DFT results

| compound | system | method | remark | C_Q(⁶⁷Zn) [MHz] | asymmetry ηQ of the quadrupole coupling tensor |
|---|---|---|---|---|---|
| InGaZnO₄ in the amorphous state | Zn atom (bonded to 4 O; 2.51 Å from the defect) at interstitial H (charge +1; as a hydroxyl; nearest metals Ga at 2.5 Å, Zn at 2.5 Å, Zn at 2.7 Å, Ga at 2.8 Å and Ga at 3.0 Å) | r2SCAN meta-GGA | such values missed their lab check; a learned potential made the glass; includes a lasting rearrangement of the glass; the sign means little, as η is near 1 | -15.2 | 0.96 |